Computed values

1. RaGa2Te4 [I-4]: r2SCAN+rVV10 formation energy -0.8 eV/atom
2. SrMnCl4 [I4_1/a], u: 5.7, double counting: following, kelvin: 600: PBEsol+DMFT at 600 K with U = 5.7 eV magnetic ions' share of the states at the poorer edge of the gap by DMFT, taken as 0 if there is no gap or a wide band sets it 51 %
3. Li6AlP3 [I-4m2]: LAK computed least direct gap 2.04 eV
4. ferric hydroxide [Cc]: r2SCAN+U+rVV10 net magnetic moment 0.0 μB/atom
5. Sr7Ni2O12 [R32]: r2SCAN+U largest atomic moment 0.31 μB, magnetisation 0.08 T, size of the spin polarisation at Fermi level 100 %, lead of parallel spins over the best other order 18 meV per magnetic atom
6. Tl3PS4 [I-43m]: r2SCAN meta-GGA mass that the first step takes up as O2 6.2 %
7. Gd2OS2 [P2_1/c]: r2SCAN meta-GGA net magnetic moment 0.0 μB/atom
8. IrSn [Pm-3m]: DFT (PBE) formation energy 0.1 eV/atom
9. KNa(BF4)2 [R32]: HSE06 hybrid DFT net magnetic moment 0.0 μB/atom
10. Lu2HgF8 [Cm]: an optimally tuned hybrid (PBE-based) tuned share of exact exchange at short range 45.0 %, spread of the Wannier function that it's tuned on 0.32 Å²
11. K2Cr3SbO8 [P-1]: r2SCAN+U volume 14 Å³/atom
12. YZr3N5 [Cm]: r2SCAN meta-GGA density 5.38 g/cm³, cohesive energy 6.81 eV/atom